Simulation summary

Calculations on Sc₂SiSe in R3̄m with PBEsol yield a formation energy per atom of -1.22 eV per atom.
With LDA (VWN), we obtain for CoPt₃ in Pm3̄m (ε = +1% along [001], all other strain components zero) a calculated band gap E_g of 0.00 eV.